First-principles data

| compound | case | theory | remark | result |
|---|---|---|---|---|
| Al(CH$_{3}$)$_{2}$Cl$_{2}$ on Al/Rh-terminated RhAl(110) | - | r2SCAN+rVV10//rev-vdW-DF2 | the same calculation in rev-vdW-DF2 missed its lab check | energy of formation from Al(s), CH$_{4}$(g), HCl(g) and H$_{2}$(g) -2.53 eV |
| Cl_i in a-In-Ga-Zn-O (In:Ga:Zn = 2:2:1) | where at net charge -1 it sits as a chloride ion forming a 2.48 Å Cl–Ga bond plus 2.61 Å and 2.95 Å Cl–In bonds, electron chemical potential at the CBM, referred to (1/2)Cl$_{2}$ | HSE06 (relaxed in HSE06) | a learned potential made the glass; not checked against measurements; one site in one model | defect formation energy E^f[X^q] for q = -1 -0.36 eV |
| cyclo[C(CHCH3)CHCHCHCHCH] adsorbed on Ru(0001) precovered with 2.0 CN per nm² | slab area 1.02 × 10⁻¹⁴ cm² per cell | r2SCAN+rVV10//rev-vdW-DF2 | the same calculation in rev-vdW-DF2 missed its lab check on clean surfaces | energy of formation from CH$_{4}$(g) and H$_{2}$(g) 5.36 eV; ΔE$_{ads}$ relative to the clean surface (positive = weaker adsorption) -0.18 eV |
| atomic C adsorbate/Ir(211) system | - | optB88-vdW//rev-vdW-DF2 | the same calculation in rev-vdW-DF2 missed its lab check | energy of formation from CH$_{4}$(g) and H$_{2}$(g) 1.32 eV |
| (N$_{2}$)_i in low-density a-InGaZnO$_{4}$ (ρ = 5.53 g cm⁻³) | mean over positions adjacent to cavities, electron chemical potential at the CBM, measured from N$_{2}$ gas | HSE06 | a learned potential made the glass; not checked against measurements; without dispersion | defect formation energy E^f[X^q] for q = 0 0.59 eV |
| BHOC(CH$_{3}$)(CHC(CH$_{3}$)(O))* on Co(0001) | - | optB88-vdW//rev-vdW-DF2 | the same calculation in rev-vdW-DF2 missed its lab check | reaction energy of formation from gaseous BH$_{3}$, H$_{2}$O, CH$_{4}$ and H$_{2}$ 2.26 eV |
| Mo(CO)₂ adsorbed on the Si-terminated (101̄1) surface of hexagonal MoSi₂ | - | optB88-vdW//rev-vdW-DF2 | the same calculation in rev-vdW-DF2 missed its lab check; the surface itself rearranges | energy of formation from Mo(s), CH$_{4}$(g), H$_{2}$O(g) and H$_{2}$(g) 2.82 eV |
| chlorine-on-oxygen substitutional defect in amorphous indium-gallium-zinc oxide (In:Ga:Zn molar ratio of 4:1:1) | at an O site with original In–O bond lengths of 2.11, 2.11 and 2.11 Å, E$_{F}$ at the CBM, referenced to ½Cl$_{2}$ and ½O$_{2}$ | HSE06 | a learned potential made the glass; not checked against measurements; one site in one model; may include the glass's own relaxation | defect formation energy E^f[X^q] for q = +1 1.95 eV; defect formation energy E^f[X^q] for q = -1 3.46 eV |
| PH$_{2}$ adsorbed on δ-Ni$_{2}$Si(100) (b < a < c setting) with Ni termination | - | r2SCAN+rVV10//rev-vdW-DF2 | the same calculation in rev-vdW-DF2 missed its lab check | energy of formation from PH$_{3}$(g) and H$_{2}$(g) -1.85 eV |
| self-trapped holes (a peroxide at charge +2) in amorphous In-Ga-Zn oxide (In:Ga:Zn = 1:3:6) | on atoms within a few Å of an O site at the top of the valence band, originally bonded to Zn at 1.83 Å, Zn at 1.84 Å, Zn at 1.89 Å, Fermi level at the conduction band minimum, against the perfect film | HISS | a learned potential made the glass; not checked against measurements, and a related check on crystals missed; one site in one model | defect formation energy E^f[X^q] for q = +2 5.53 eV |
| CH2OH adsorbed on Mo/N-terminated β-Mo2N(001) | - | r2SCAN+rVV10//rev-vdW-DF2 | the same calculation in rev-vdW-DF2 missed its lab check; the program warned about an electronic state | formation energy referenced to gas-phase CH$_{4}$, H$_{2}$O and H$_{2}$ 0.46 eV |
| Rh(CH3C(O)CHC(CH2)O)(acac) adsorbed on Si-terminated MnP-type RhSi(011) (axes b < a < c) | acac: acetylacetonate | RPBE//rev-vdW-DF2 | the same calculation in rev-vdW-DF2 missed its lab check | energy of formation from Rh(s), CH$_{4}$(g), H$_{2}$O(g) and H$_{2}$(g) 12.60 eV |
| W(110) with adsorbed SiHF | - | optB88-vdW//rev-vdW-DF2 | the same calculation in rev-vdW-DF2 missed its lab check | formation energy referenced to gas-phase HF, SiH$_{4}$ and H$_{2}$ -2.95 eV |
| one added water molecule (whole or as two hydroxyls) in amorphous Ga-Zn oxide (Ga:Zn = 1:5) | mean over sites beside voids, Fermi level at the conduction band minimum, against water vapour | r²SCAN | a learned potential made the glass; not checked against measurements, and a related check on crystals missed; without dispersion | formation energy (charge 0, as two hydroxyls) -1.57 eV; formation energy (charge 0, as a whole molecule) -0.88 eV |
| rhodium complex Rh(cyclo-CCHCHCHCH)(CO)$_{2}$ adsorbed on the (211) face of Rh | - | r2SCAN+rVV10//rev-vdW-DF2 | the same calculation in rev-vdW-DF2 missed its lab check; the slab's lower magnetic state isn't used | energy of formation from Rh(s), CH$_{4}$(g), H$_{2}$O(g) and H$_{2}$(g) 6.82 eV |
| N on O's site in amorphous In-Zn oxide (In:Zn = 1:2) | at an O site originally bonded to Zn at 1.88 Å, In at 2.03 Å, In at 2.05 Å, Fermi level at the conduction band minimum, against ½N2 and ½O2 | r²SCAN | a learned potential made the glass; not checked against measurements, and a related check on crystals missed; a single hole may be bound too weakly; one site in one model | defect formation energy E^f[X^q] for q = 0 4.53 eV |
| Mo(111) with adsorbed AlF$_{2}$ | - | RPBE//rev-vdW-DF2 | the same calculation in rev-vdW-DF2 missed its lab check | formation energy w.r.t. Al(s) + HF(g) + H$_{2}$(g) -4.25 eV |
| SiH$_{2}$ bound to the Si-terminated (210) face of HfSi (unit cell with b < c < a) | - | r2SCAN+rVV10//rev-vdW-DF2 | the same calculation in rev-vdW-DF2 missed its lab check | energy of formation from SiH$_{4}$(g) and H$_{2}$(g) -0.74 eV |
| CHNH adsorbed on Ni/Si-terminated NiSi(111) | - | optB88-vdW//rev-vdW-DF2 | the same calculation in rev-vdW-DF2 missed its lab check | formation energy referenced to gas-phase CH$_{4}$, NH$_{3}$ and H$_{2}$ 0.67 eV |
| adsorbed cyclo[CH$_{2}$CH$_{2}$CH$_{2}$CH$_{2}$CH$_{2}$CH] on the Si-terminated Mo$_{3}$Si(110) surface | - | rev-vdW-DF2 | this method missed its lab check | energy of formation from CH$_{4}$(g) and H$_{2}$(g) 3.58 eV |
| interstitial F in amorphous Ga-Zn-O with an Ga/Zn atomic ratio of 2/1 | fluoride site at q = -1, F–Zn bond lengths 1.97 and 2.01 Å, Fermi level at the CBM, referenced to ½F$_{2}$ | HSE06 | a learned potential made the glass; not checked against measurements; one site in one model | defect formation energy E^f[X^q] for q = -1 -3.85 eV |
| CH$_{3}$CH$_{2}$CH$_{2}$CH bound to the Si-terminated (210) face of TiSi (unit cell with b < c < a) | - | optB88-vdW//rev-vdW-DF2 | the same calculation in rev-vdW-DF2 missed its lab check | energy of formation from CH$_{4}$(g) and H$_{2}$(g) 2.11 eV |
| SiCl3 adsorbed on Si-terminated C49-TiSi2(021) (axes a < c < b) | - | RPBE//rev-vdW-DF2 | the same calculation in rev-vdW-DF2 missed its lab check | formation energy referenced to gas-phase HCl, SiH$_{4}$ and H$_{2}$ -2.14 eV |
| SiH2CH3 adsorbed on Si-terminated NbSi2(10-12) | - | RPBE//rev-vdW-DF2 | the same calculation in rev-vdW-DF2 missed its lab check | formation energy referenced to gas-phase CH$_{4}$, SiH$_{4}$ and H$_{2}$ -0.07 eV |